{"formula": "gallium aluminum phosphide GaAl₂P₃", "sg": "P3m1", "case": "(112̄0) slab, 7.8 Å film", "xc": "PBE", "IP [eV]": 5.64}
{"formula": "Sn₃GeSe₈", "sg": "P3̄m1", "case": "ultrathin sheet, 2 layers", "xc": "PBE+D3(BJ)", "IP [eV]": 5.83}
{"formula": "SrCaSbI", "sg": "P4/mmm", "case": "(110) slab, 16.5 Å film", "xc": "HSE06+D4", "IP [eV]": 3.72}
{"formula": "InGaNAs", "case": "(11-20) film, about 7 Å thick (on the ordered crystal's own axes), with P for the outermost As", "xc": "PBE", "IP [eV]": 4.68}